Simulation summary

r²SCAN run on LiInI (C2/m) finished: mean atomic volume = 30.0 Å³ per atom
r²SCAN+rVV10 run on CdZrB2O6 (R32, #155) finished: mean atomic volume = 11.0 Å³ per atom
PBEsol run on ZrCu3Se4 (P-43m, #215) finished: mean atomic volume = 22.1 Å³ per atom
r²SCAN+rVV10 run on VSbO4 (Cc, #9) finished: mean atomic volume = 13.8 Å³ per atom